Calculated properties

Calculations on the Te_Cd⁰ defect (site 2 of 2) in BeCd₂Zn₅Te₈ (R3m) (48-atom supercell, referenced to the pure elements) with DFT (r2SCAN) yield a formation energy of 2.90 eV. Calculations on a (100)-oriented RbKSb₂S₄ surface (C2) (19.0 Å thick film) with DFT (LDA) yield an electron affinity of 3.43 eV. Calculations on a neutral Zr vacancy in ScZr2ZnN (P4/mmm) (30-atom cell) with DFT (r2SCAN) yield a mean outward shift of the defect site's first shell of neighbours of 0.013 Å and a largest shift of a host atom of 0.258 Å. With r²SCAN+SOC, we obtain for the Hf_Nb defect in VNb₂TaC₄ (P4/mmm) (site fraction 1/8) (remark: doubtful) a substitution energy of -0.83 eV. Calculations on YScO₃ (R3) with hybrid DFT (HSE06) yield a lattice constant a of 5.651 Å and a lattice constant c of 14.73 Å. With DFT-PBEsol, we obtain for the In_Al defect in Fe₄AlSi₃ (P4/mmm) (site fraction 1/4) a density of states within about 0.4 eV of the Fermi level of 0.555 states/eV per atom. With r²SCAN+SOC, we obtain for a (10-10)-oriented Nb₂Ru surface (P-3m1) (11.7 Å thick film) a density of states within about 0.2 eV of the Fermi level of 0.811 states/eV per atom. With hybrid DFT (HSE06), we obtain for the (100) surface of HfTi4MoN6 (C2/m) (13.6 Å film) a computed band gap of 0.00 eV.